Calculated properties

formula	symmetry	method	colour CIELAB (L*)	colour CIELAB (a*)	colour CIELAB (b*)	colour CIELAB (C*)
Pd3MgH	Pm-3m	r2SCAN meta-GGA	79	0.00	1	1
InAu3Pd	Cmcm	r2SCAN meta-GGA	80	8	6	10
FeCo7	Immm	r2SCAN meta-GGA	75	-2	-6	6
InBa3Sb2O9	P-3m1	r2SCAN meta-GGA	29	13	-4	13
AuYLaSi3	Fmmm	r2SCAN meta-GGA	75	0.00	5	5
NiSr2AsO6	Fm-3m	r2SCAN+U	31	-9	-3	9
TaSe2	C2/m	r2SCAN+rVV10	72	-4	21	22
Ga3AgSr	I-4m2	r2SCAN meta-GGA	80	-4	-2	4
La5RhIn2	Pbam	r2SCAN meta-GGA	79	-2	7	7
Mg2AuZn	P4/mmm	r2SCAN meta-GGA	95	0.00	1	1
Pd4Sr2As3P	P-4m2	r2SCAN meta-GGA	78	-1	27	27
ScY3P4	Cmmm	r2SCAN meta-GGA	67	0.00	1	1
Y2Pd4CuGa3	P-4m2	r2SCAN meta-GGA	81	6	16	17
Ag2Ca2SrGe2	R-3m	r2SCAN meta-GGA	76	-3	-2	3
Pd4Ca2Ge3	Cmce	r2SCAN meta-GGA	80	2	12	13
CuPtRh6	C2/m	r2SCAN meta-GGA	91	0.00	2	2
Pd2AgSe4	Fd-3m	r2SCAN meta-GGA	76	4	-2	5
InAg2Gd	Fm-3m	r2SCAN meta-GGA	74	0.00	2	2
RuNi3Y2Si4	P-4m2	r2SCAN meta-GGA	74	4	0.00	4
Al2GaNi3	P4/mmm	r2SCAN meta-GGA	67	-3	-11	11
Al4Ga3PdSr2	P-4m2	r2SCAN meta-GGA	80	-3	-1	3
Pt2CaSi2	I4/mmm	r2SCAN meta-GGA	86	-1	2	3
AlGa3Pd2Sc2	Cm	r2SCAN meta-GGA	78	0.00	3	3
InAu4GeSb2	Fmmm	r2SCAN meta-GGA	92	-2	-1	2